Computed values

According to ωB97X-D3(BJ), the gas-phase ligand exchange Mo(CH2CHCH2)Cp(CO)2 + Zn(C2H5)2 → Mo(C2H5)Cp(CO)2 + Zn(CH2CHCH2)(C2H5) has a reaction entropy ΔS_r (298 K, 1 bar) of 21.3 J/(mol K) and a ZPE contribution to the enthalpy of reaction of -5.2 kJ/mol.
According to ωB97X-D3(BJ), the vapor-phase conversion of CuI and Al(CH₃)₃ into Cu(CH₃) and Al(CH₃)₂I by exchange of ligands has a reaction entropy ΔS_r (298 K, 1 bar) of 4.6 J/(mol K) and a ZPE contribution to the enthalpy of reaction of 0.9 kJ/mol.
At the ωB97X-D3(BJ) level, the vapor-phase conversion of Al(CH₃)₃ and AlI₃ into Al(CH₃)₂I and Al(CH₃)I₂ by exchange of ligands shows a reaction entropy ΔS_r (298 K, 1 bar) of 27.5 J/(mol K) and a ZPE contribution to the enthalpy of reaction of 2.0 kJ/mol.
According to ωB97X-D3(BJ), the gas-phase ligand exchange MoO2I2 + Si2H6 → MoH(O)2I + SiH3SiH2I has a reaction entropy ΔS_r (298 K, 1 bar) of 25.9 J/(mol K) and a ZPE contribution to the enthalpy of reaction of -0.2 kJ/mol.
According to ωB97X-D3(BJ), the reaction of TiBr₄ with HCOOH to form Ti(HCOO)Br₃ and HBr in the gas phase has a reaction entropy ΔS_r (298 K, 1 bar) of -4.7 J/(mol K) and a ZPE contribution to the enthalpy of reaction of -12.8 kJ/mol.
According to ωB97X-D3(BJ), the reaction of SiHCl₃ with N₂H₄ to form SiHCl₂NHNH₂ and HCl in the gas phase has a reaction entropy ΔS_r (298 K, 1 bar) of -4.8 J/(mol K) and a ZPE contribution to the enthalpy of reaction of -11.5 kJ/mol.
At the ωB97X-D3(BJ) level, the gas-phase abstraction reaction of H atoms with YCl₃ to give YCl₂ and HCl shows a reaction entropy ΔS_r (298 K, 1 bar) of 41.4 J/(mol K) and a ZPE contribution to the enthalpy of reaction of 14.8 kJ/mol.
According to ωB97X-D3(BJ), the gas-phase reaction WF6 + Si(OH)(NH2)3 → W(OSi(NH2)3)F5 + HF (second reactant: a molecular model of a silanol on nitride; surface modeled: silicon nitride) has a reaction entropy ΔS_r (298 K, 1 bar) of -21.1 J/(mol K) and a ZPE contribution to the enthalpy of reaction of -5.7 kJ/mol.
At the ωB97X-D3(BJ) level, the gas-phase abstraction NbF5 + CH3 → NbF4 + CH3F shows a reaction entropy ΔS_r (298 K, 1 bar) of 20.4 J/(mol K) and a ZPE contribution to the enthalpy of reaction of 17.1 kJ/mol.
At the ωB97X-D3(BJ) level, the reaction of Co(CH₂CHCH₂)(CO)₃ with HCOOH to form Co(HCOO)(CO)₃ and CH₃CHCH₂ in the gas phase shows a reaction entropy ΔS_r (298 K, 1 bar) of 64.6 J/(mol K) and a ZPE contribution to the enthalpy of reaction of -13.5 kJ/mol.
According to ωB97X-D3(BJ), the gas-phase reaction HfCp2Cl2 + Si(OH)2(OSiH3)2 → Hf(OSi(OH)(OSiH3)2)CpCl2 + CpH (second reactant: a molecular model of a geminal silanol; surface modeled: silica) has a reaction entropy ΔS_r (298 K, 1 bar) of -1.0 J/(mol K) and a ZPE contribution to the enthalpy of reaction of -4.6 kJ/mol.
According to ωB97X-D3(BJ), the gas-phase abstraction ReF6 + H → ReF5 + HF has a reaction entropy ΔS_r (298 K, 1 bar) of 48.6 J/(mol K) and a ZPE contribution to the enthalpy of reaction of 19.3 kJ/mol.
According to ωB97X-D3(BJ), the gas-phase abstraction reaction of H atoms with SiH₃N(CH₃)₂ to give SiH₃N(CH₂)(CH₃) and H₂ has a reaction entropy ΔS_r (298 K, 1 bar) of 27.9 J/(mol K) and a ZPE contribution to the enthalpy of reaction of -10.2 kJ/mol.
At the ωB97X-D3(BJ) level, the gas-phase ligand exchange Ru(C2H5)Cp(CO)2 + AlCl3 → RuCpCl(CO)2 + Al(C2H5)Cl2 shows a reaction entropy ΔS_r (298 K, 1 bar) of 23.3 J/(mol K) and a ZPE contribution to the enthalpy of reaction of -3.2 kJ/mol.
At the ωB97X-D3(BJ) level, the gas-phase abstraction Ir(MeCp)(chd) + NH2 → Ir(cyclo[C(CH2)CHCHCHCH])(chd) + NH3 (chd: 1,3-cyclohexadiene) shows a reaction entropy ΔS_r (298 K, 1 bar) of -1.0 J/(mol K) and a ZPE contribution to the enthalpy of reaction of 3.8 kJ/mol.
At the ωB97X-D3(BJ) level, the gas-phase reaction Mo(CO)5 + cyclo[NHSiH2NHSiH2] → MoH(cyclo[NSiH2NHSiH2])(CO)5 (second reactant: a molecular model of a silazane ring of two Si; surface modeled: silicon nitride) (remark: a structure keeps a stray imaginary mode) shows a reaction entropy ΔS_r (298 K, 1 bar) of -150.0 J/(mol K) and a ZPE contribution to the enthalpy of reaction of -7.9 kJ/mol.
According to ωB97X-D3(BJ), the gas-phase protolysis Rh(Me-amd)(CO)2 + HCOOH → Rh(HCOO)(CO)2 + HMe-amd (HMe-amd: N,N'-dimethylacetamidine, Me-amd: N,N'-dimethylacetamidinate) has a reaction entropy ΔS_r (298 K, 1 bar) of 2.3 J/(mol K) and a ZPE contribution to the enthalpy of reaction of 2.2 kJ/mol.
According to ωB97X-D3(BJ), the gas-phase oxidative addition Ru(CH3)Cp(CO) + SiH2Cl2 → RuH(SiHCl2)(CH3)Cp(CO) (remark: the bond is only partly broken in the product) has a reaction entropy ΔS_r (298 K, 1 bar) of -195.5 J/(mol K) and a ZPE contribution to the enthalpy of reaction of 13.0 kJ/mol.
At the ωB97X-D3(BJ) level, the gas-phase reaction Hf(N(CH3)2)3Cp + Si(OH)(NH2)3 → Hf(OSi(NH2)3)(N(CH3)2)2Cp + HN(CH3)2 (second reactant: a molecular model of a silanol on nitride; surface modeled: silicon nitride) shows a reaction entropy ΔS_r (298 K, 1 bar) of -22.5 J/(mol K) and a ZPE contribution to the enthalpy of reaction of 5.3 kJ/mol.
According to ωB97X-D3(BJ), the gas-phase abstraction WO2Cl2 + CH3 → WO2Cl + CH3Cl has a reaction entropy ΔS_r (298 K, 1 bar) of 23.2 J/(mol K) and a ZPE contribution to the enthalpy of reaction of 16.0 kJ/mol.
At the ωB97X-D3(BJ) level, the reaction of ScBr₃ with HCOOH to form Sc(HCOO)Br₂ and HBr in the gas phase shows a reaction entropy ΔS_r (298 K, 1 bar) of -21.9 J/(mol K) and a ZPE contribution to the enthalpy of reaction of -11.9 kJ/mol.
At the ωB97X-D3(BJ) level, the addition WOF₄(g) + H₂O(g) → W(OH)₂F₄(g) shows a reaction entropy ΔS_r (298 K, 1 bar) of -128.1 J/(mol K) and a ZPE contribution to the enthalpy of reaction of 5.2 kJ/mol.
According to ωB97X-D3(BJ), the gas-phase oxidative addition CuI + H2 → CuH2I (remark: a species has a lower, rearranged form; the path may end in a higher isomer of the product; a species is a high-lying triplet, not what would really form) has a reaction entropy ΔS_r (298 K, 1 bar) of -77.6 J/(mol K) and a ZPE contribution to the enthalpy of reaction of -1.9 kJ/mol.
According to ωB97X-D3(BJ), the protolysis reaction AlCl₃(g) + CH₃CH(CH₃)OH(g) → Al(CH₃CH(CH₃)O)Cl₂(g) + HCl(g) has a reaction entropy ΔS_r (298 K, 1 bar) of -24.2 J/(mol K) and a ZPE contribution to the enthalpy of reaction of -10.1 kJ/mol.
According to ωB97X-D3(BJ), the gas-phase ligand exchange Cu(iPr-amd) + AlCl3 → CuCl + Al(iPr-amd)Cl2 (iPr-amd: N,N'-diisopropylacetamidinate) has a reaction entropy ΔS_r (298 K, 1 bar) of -19.3 J/(mol K) and a ZPE contribution to the enthalpy of reaction of 4.1 kJ/mol.
At the ωB97X-D3(BJ) level, the gas-phase protolysis Pt(MeCp)(CH3)3 + HCl → Pt(MeCp)(CH3)2Cl + CH4 shows a reaction entropy ΔS_r (298 K, 1 bar) of -13.1 J/(mol K) and a ZPE contribution to the enthalpy of reaction of 7.9 kJ/mol.
According to ωB97X-D3(BJ), the vapor-phase conversion of HfF₄ and SiH₂Cl₂ into HfHF₃ and SiHCl₂F by exchange of ligands has a reaction entropy ΔS_r (298 K, 1 bar) of 15.0 J/(mol K) and a ZPE contribution to the enthalpy of reaction of -2.6 kJ/mol.
According to ωB97X-D3(BJ), the gas-phase ligand exchange Mo(N(CH3)2)4 + Al(CH3)2Cl → Mo(N(CH3)2)3Cl + Al(N(CH3)2)(CH3)2 has a reaction entropy ΔS_r (298 K, 1 bar) of 9.6 J/(mol K) and a ZPE contribution to the enthalpy of reaction of 3.1 kJ/mol.
At the ωB97X-D3(BJ) level, the reaction of RhCl₃ with CH₃OH to form Rh(CH₃O)Cl₂ and HCl in the gas phase (remark: a ground state's spin is unsure) shows a reaction entropy ΔS_r (298 K, 1 bar) of -14.2 J/(mol K) and a ZPE contribution to the enthalpy of reaction of -9.8 kJ/mol.
According to ωB97X-D3(BJ), the gas-phase reaction Si(CH3)3(NHSi(CH3)3) + Si(O)(OSiH3)2 → Si(CH3)3(NHSi(OSiH3)2(OSi(CH3)3)) (second reactant: a molecular model of a silanone, which is an Si=O; surface modeled: silica) has a reaction entropy ΔS_r (298 K, 1 bar) of -190.9 J/(mol K) and a ZPE contribution to the enthalpy of reaction of 7.9 kJ/mol.
According to ωB97X-D3(BJ), the gas-phase protolysis ScCp3 + HCOOH → Sc(HCOO)Cp2 + CpH has a reaction entropy ΔS_r (298 K, 1 bar) of 25.0 J/(mol K) and a ZPE contribution to the enthalpy of reaction of -3.3 kJ/mol.
At the ωB97X-D3(BJ) level, the vapor-phase conversion of Si(CH₃)₃(N(CH₃)₂) to SiH(CH₃)₂(N(CH₃)₂) through ligand exchange with BH₃ (coproduct BH₂CH₃) shows a reaction entropy ΔS_r (298 K, 1 bar) of 29.8 J/(mol K) and a ZPE contribution to the enthalpy of reaction of 3.0 kJ/mol.